Calculated properties

Calculations on an O atom (bonded to 1 In, 1 Ga and 1 Zn; 2.42 Å from the defect) at interstitial H (charge -1; as a hydroxyl; nearest metals Zn at 2.6 Å, Zn at 2.7 Å, In at 2.7 Å, In at 2.9 Å and Zn at 3.4 Å) in a-InGaZnO4 with LAK on r²SCAN geometries (remark: such values missed their lab check; a learned potential made the glass; it may ionize in a larger cell; metals trap two of the electrons, and in HSE06 such forms are almost never as stable as charge +1; the sign means little, as η is near 1) yield a ¹⁷O quadrupole coupling constant (C_Q) of 3.70 MHz.